Calculated properties

According to HSE06 on r²SCAN+rVV10 geometries, (Y, P) co-doped TiO2 in the α-PbO2 structure (1 Y and 1 P on Ti sites per 16 f.u.) (most favorable arrangement found, no external stress) (remark: the same calculation in r2SCAN+rVV10 missed its lab check; the rutile cell can't hold a distortion that may lower it; the α-PbO2-type cell is partly reconstructed; these methods wrongly put other TiO2 phases below rutile; the α-PbO2-type cell's phonons weren't tested) has an energy relative to the rutile phase of -26.8 meV per formula unit.